| compound | space group | case | theory | theoretical energy band gap [eV] |
|---|---|---|---|---|
| LuScSe7Si2 | C2, no. 5 | under an applied pressure of 8 GPa | r2SCANh | 1.78 |
| KLiO6Ta2 | R3, no. 146 | - | PBEsol | 2.82 |
| ordered Ga0.5Al0.5N | P3m1, no. 156 | - | GW (G0W0 from PBE) | 3.84 |
| CHf4N4Ti | R3m, no. 160 | - | PW91 | 0.00 |
| ordered Sn0.1Si0.4Ge0.5 | I-4m2, no. 119 | - | HSE06 | 0.89 |
| Mo2N6TaW3 | P3m1, no. 156 | (0001)-plane biaxial strain: +1.6% | WC | 0.00 |
| SnGeSi2O8 | Cmm2 | - | GW (G0W0 from PBE) | 4.67 |
| Li2TaAsO6 | R3 | +2.4% biaxial strain in the (0001) plane | HSE06@PBE | 4.23 |